r2SCAN predicts that a neutral vacant Sn site (site 3 of 3) in Sn4InPd3Sr2 (#115) (30-atom cell, chemical potentials of the pure elements) has a ΔEf of 1.1 eV.

PBEsol gives As substituting for Se (site 1 of 2) in MgCd7Se3Te5 (Cm) (1 in 6) a substitutional energy of 1.9 eV.

HSE06 gives WO2 (Fm-3m) a mean density of states in a window of roughly ±0.4 eV centred on EF of 1.107 states/eV per atom.

PET-OMat-S (machine-learned potential) predicts that the (110) surface of Ti2Mo2Rh (I4/mmm) (8.8 Å film) has a surface energy per unit area of 2.3 J m-2.

HSE06 predicts that the (100) surface of SnGeSSe (Pmmn) (8.0 Å film) has an E_vac − E_CBM of 3.7 eV.

PBEsol gives Cr substituting for Mn in MnIr2Co (P4/mmm) (1 in 8) a substitutional energy of -0.2 eV.

r²SCAN+D3(BJ) predicts that a neutral Mo vacancy (next to 8 V) in V4Mo3 (R-3m) (28-atom cell, V-rich) has a ΔEf of 3.5 eV.

PET-MAD-S 1.6 (machine-learned potential) predicts that trigonal dilithium hexafluorozirconate has a ΔHf of -3.7 eV per atom.

HSE06 predicts that the (001) surface of Al2CoRu2 (#139) (14.0 Å thick) has a net magnetic moment μ of 0.6 μB per atom.

HSE06 gives a neutral vacant Se site in AgLaOSe (#129) (supercell of 32 atoms) a calculated largest energy gap near the Fermi level of 1.763 eV and a calculated HOMO-LUMO energy gap ΔEHL of 1.763 eV.

HSE06 predicts that a neutral Sc vacancy in ScHfZn2 (P4/mmm) (32-atom cell) has a mean density of states in a window of roughly ±0.4 eV centred on EF of 0.553 states/eV per atom.

MACE-MPA-0 (machine-learned potential) gives Sc2Ti2Sn2N (I4/mmm) an elastic stiffness c44 of 27.36 GPa, a ν (Hill average) of 0.238, a polycrystalline longitudinal elastic wave velocity vl of 4.774 km/s, a transverse elastic wave velocity in the polycrystal of 2.798 km/s and an elastic Debye temperature θD of 346.9 K.

r2SCAN predicts that a F dopant on an O site (site 4 of 8) in NbV2TiO8 (#6) (1 out of 16) has a lattice parameter a of 6.155 Å, a b-axis length of 3.879 Å, a c-axis lattice parameter of 8.814 Å, a doped-site bond distance d_avg, averaged over the 3 nearest neighbours of 2.258 Å and a relative change in volume per atom of 3.410 %.

PBEsol predicts that Ca3SiS (#74) has a calculated Eg of 0.6 eV.

PBEsol gives Cd4Zn6Se3STe6 (Cm) a ΔHf of -0.4 eV per atom.

PBEsol gives a Mn dopant on a W site in WBa2O5 (#62) (1 out of 4) a substitutional energy of 4.9 eV.

vdW-DF-cx gives the (001) surface of CoRu5Sc6 (#71) (13.4 Å thick) (remark: doubtful: it includes the strain energy of another functional's geometry) a surface energy per unit area of 2.3 J m-2.

r2SCAN gives P substituting for S (site 4 of 4) in MgPb6S7 (P-1) (1 in 14) a substitutional energy of 2.3 eV.

r2SCAN gives a P dopant on a S site (5-fold site) in MgLiCsS2 (#12) (1 out of 12) a lattice parameter a of 13.51 Å, a b-axis length of 4.119 Å, a c-axis lattice parameter of 10.49 Å, a doped-site bond distance d_avg, averaged over the 5 nearest neighbours of 2.560 Å and a relative change in volume per atom of 0.936 %.

PBEsol predicts that a (110) film of Ti2CO (about 8 Å thick, with Mn for the outermost Ti) has a mean density of states in a window of roughly ±0.2 eV centred on EF of 0.424 states/eV per atom, a near-EF spin polarization of -0.93 % and a maximum site-projected spin moment of 1.353 μ_B.

r²SCAN+D3(BJ) gives a nanosheet of HgCa2Br6 (#12) (number of layers: 1) an average nearest-neighbor distance of 2.865 Å, a vertical distance between the top and bottom atoms of 3.250 Å, a lattice parameter a of 4.164 Å and a b-axis length of 21.48 Å.

PET-OMat-S (machine-learned potential) gives Pb4S2SeTe (#12) a bulk elastic modulus of 47 GPa.

r2SCAN gives the (100) surface of Pt2Al (Pnma) (10.8 Å film) a mean density of states in a window of roughly ±0.2 eV centred on EF of 0.374 states/eV per atom.

r2SCAN predicts that Ni2Y3Si2 (#71) has a mean density of states in a window of roughly ±0.2 eV centred on EF of 0.677 states/eV per atom.

HSE12+SOC gives the (010) surface of Sc3GaN4 (C2/m) (4.7 Å film) a calculated Eg of 1.8 eV.

r²SCAN+D3(BJ)-ATM predicts that a N dopant on an O site (1-fold site) in BaH5O3Br (#129) (1 out of 12) has a net spin magnetisation per cell of 1 μ_B.

HSE06 predicts that HfGeSi2O8 (#35) has a lattice parameter a of 6.111 Å, a b-axis length of 6.323 Å and a c-axis lattice parameter of 5.771 Å.

AM05 gives the (11-20) surface of Ta2Hf2CN3 (#164) (4.6 Å thick) (remark: doubtful: it includes the strain energy of another functional's geometry) a surface energy per unit area of 3.1 J m-2.

vdW-DF3-opt1 gives the (100) surface of BaSrW2O8 (I-4m2) (3.9 Å film) (remark: doubtful: it includes the strain energy of another functional's geometry) a surface energy per unit area of 0.4 J m-2.

HSE06 gives a nanosheet of SnGeS3 (#14) (number of layers: 1) an effective mass of electrons of 0.46 m_e.

rev-vdW-DF2 gives In3AlAsSb3 (P3m1) a mean density of states in a window of roughly ±0.4 eV centred on EF of 0.068 states/eV per atom.

PBEsol predicts that a Cu dopant on a Sn site in Ruddlesden-Popper dibarium stannate (1 out of 5) has a calculated largest energy gap near the Fermi level of 2.364 eV and a calculated HOMO-LUMO energy gap ΔEHL of 0.289 eV.